Calculated properties

GGA-PBE predicts that Si₃P₄ in P6₃ has a V/N of 22 Å3/atom.